First-principles data

Task: estimate the r²SCAN+rVV10 shifted to the HSE06 gap result for C8H9F8N4NiSb [P4/nmm].
Answer: onset of direct absorption at 1 per μm 3.86 eV, calculated onset above band gap 0.20 eV, onset of direct absorption at 10 per μm 4.72 eV, direct absorption at 589 nm 0.00 per μm and efficiency of an ideal solar cell 0.5 μm thick by direct absorption 0.2 %

Task: estimate the HSE06 hybrid DFT result for trigonal TlMnMoF6 [P-31c, trigonal].
Answer: calculated least direct gap 4.11 eV

Q: What does r2SCAN meta-GGA give for monoclinic Mg3Pd2Ga4 [C2/m, monoclinic]?
A: The shear modulus is 37.8 GPa, the Young's modulus is 99.2 GPa, the Poisson ratio is 0.31, the density is 6.17 g/cm³, the hydrostatic bulk modulus is 88.3 GPa and the universal anisotropy index is 1.8.

Task: estimate the r2SCAN meta-GGA result for tetragonal MgPtAuIn [P4mm, tetragonal].
Answer: field gradient Vzz (Mg) 0.49 ×10²¹ V/m², field gradient's asymmetry (Mg) 0.00, quadrupole coupling size (Mg) 2.38 MHz, highest NQR line (Mg) 0.714 MHz, field gradient Vzz (In) -3.23 ×10²¹ V/m² and field gradient's asymmetry (In) 0.00